DFT results

MACE-MPA-0 (machine-learned potential) predicts that Al1 Ga1 In2 S6 [R3, rhombohedral] has an E$_{form}$ of -0.61 eV/atom. r2SCAN+D3(BJ) gives In4 S1 Se1 Te2 [Cm, monoclinic] an E$_{form}$ of -0.54 eV/atom.